orthorhombic NbW2MoS8 (space group No. 25) / rev-vdW-DF2 / density of electronic states g(E) within roughly 0.4 eV on either side of the Fermi level 0.234 states/eV per atom
monoclinic TiMo2SnS8 (space group No. 12), +1.5% uniaxial strain along [100] / PBE / density of electronic states g(E) within roughly 0.4 eV on either side of the Fermi level 0.474 states/eV per atom
PdSi (space group Pnma), on the lattice of NiSi / AM05 / density of electronic states g(E) within roughly 0.4 eV on either side of the Fermi level 0.213 states/eV per atom
TiRuO4 (space group P21/c) / PBEsol / density of electronic states g(E) within roughly 0.4 eV on either side of the Fermi level 0.665 states/eV per atom / spin polarisation in the vicinity of the Fermi level -14.93 % / max. atomic spin moment ms 0.392 μB
monoclinic Hf3WSi2 (space group No. 5) / LDA / density of electronic states g(E) within roughly 0.4 eV on either side of the Fermi level 0.567 states/eV per atom
monoclinic Si8C7Ge (space group No. 6), +1.2% uniaxial strain along [001] / r²SCAN / density of electronic states g(E) within roughly 0.4 eV on either side of the Fermi level 0.066 states/eV per atom / strain-induced change in total energy 2.079 meV atom⁻¹ / tension-positive uniaxial stress 4.866 GPa
Hf2TiC3 (space group P2/m), -3.6% biaxial strain in the (001) plane / SCAN / density of electronic states g(E) within roughly 0.4 eV on either side of the Fermi level 0.126 states/eV per atom
CsCl-type LiAu (space group Pm-3m) / PBEsol / density of electronic states g(E) within roughly 0.4 eV on either side of the Fermi level 0.235 states/eV per atom / highest zone-center phonon frequency of the computed cell 412.1 1/cm
monoclinic Zr3CN2 (space group No. 12), C2/m order with 44% unlike pairs / PBE / density of electronic states g(E) within roughly 0.4 eV on either side of the Fermi level 0.289 states/eV per atom
tetragonal Mn2AuAl (space group No. 123), on the lattice of Mn2AuZn / PBE / density of electronic states g(E) within roughly 0.4 eV on either side of the Fermi level 0.561 states/eV per atom / max. atomic spin moment ms 3.388 μB
monoclinic W3ZrO8 (space group No. 10) / WC / density of electronic states g(E) within roughly 0.4 eV on either side of the Fermi level 0.402 states/eV per atom
trigonal Ti2Pt3Se10 (space group No. 164), -1% biaxial strain in the (11-20) plane / PBE+D3(BJ) (remark: doubtful) / density of electronic states g(E) within roughly 0.4 eV on either side of the Fermi level 0.307 states/eV per atom
hexagonal Cu3O2Se (space group No. 187), at 5 GPa / revPBE / density of electronic states g(E) within roughly 0.4 eV on either side of the Fermi level 0.506 states/eV per atom
YFe2 (space group P63/mmc), +2.25% biaxial strain in the (0001) plane / LAK / density of electronic states g(E) within roughly 0.4 eV on either side of the Fermi level 0.710 states/eV per atom / spin polarisation in the vicinity of the Fermi level -51.71 % / max. atomic spin moment ms 2.579 μB; vs measured: unstrained YFe2 (cubic, Fd-3m): ordered moment = 1.77 μB (for Fe, from net magnetization and neutron Y moment)
HgFeAl4Se8 (space group F-43m), on the lattice of HgFeAl4S8 / PBEsol / density of electronic states g(E) within roughly 0.4 eV on either side of the Fermi level 0.255 states/eV per atom / spin polarisation in the vicinity of the Fermi level -57.02 % / max. atomic spin moment ms 2.979 μB
HfTi4V2N7 (space group R3m), -1.5% biaxial strain in the (0001) plane / PBEsol / density of electronic states g(E) within roughly 0.4 eV on either side of the Fermi level 0.480 states/eV per atom / strain-induced change in total energy 7.086 meV atom⁻¹ / average of the two in-plane principal stresses (tension taken as positive) -8.260 GPa
tetragonal CuMnSb (space group No. 119) / PBEsol / density of electronic states g(E) within roughly 0.4 eV on either side of the Fermi level 0.331 states/eV per atom / max. atomic spin moment ms 4.194 μB; vs measured: CuMnSb (cubic, F-43m): ordered moment = 3.9 μB (for Mn, 4.2 K)
SnPbSi4Ge6 (space group Pm), -4.5% biaxial strain in the (010) plane / r²SCAN / density of electronic states g(E) within roughly 0.4 eV on either side of the Fermi level 0.054 states/eV per atom / strain-induced change in total energy 52.36 meV atom⁻¹ / average of the two in-plane principal stresses (tension taken as positive) -7.595 GPa
Ni8GeSi7 (space group Pm), +3% biaxial strain in the (100) plane, other dimensions held / PBEsol / density of electronic states g(E) within roughly 0.4 eV on either side of the Fermi level 0.314 states/eV per atom / strain-induced change in total energy 23.95 meV atom⁻¹ / average of the two in-plane principal stresses (tension taken as positive) 9.678 GPa
tetragonal Ti7Ag3Al4 (space group No. 99) / PBE / density of electronic states g(E) within roughly 0.4 eV on either side of the Fermi level 1.018 states/eV per atom
trigonal ZrTi2N3 (space group No. 164), P-3m1 order with 33% unlike pairs / PBE / density of electronic states g(E) within roughly 0.4 eV on either side of the Fermi level 0.373 states/eV per atom
monoclinic Mn2Rh2SbPb3 (space group No. 6) / vdW-DF2 / density of electronic states g(E) within roughly 0.4 eV on either side of the Fermi level 0.577 states/eV per atom / max. atomic spin moment ms 3.525 μB
monoclinic PdNiGeSi (space group No. 6), -3% uniaxial strain along [100], other dimensions held / r²SCAN / density of electronic states g(E) within roughly 0.4 eV on either side of the Fermi level 0.271 states/eV per atom / strain-induced change in total energy 10.57 meV atom⁻¹ / tension-positive uniaxial stress -8.155 GPa
orthorhombic HfZrTi2Ge4Si4 (space group No. 21), +1.5% uniaxial strain along [010] / LAK / density of electronic states g(E) within roughly 0.4 eV on either side of the Fermi level 0.329 states/eV per atom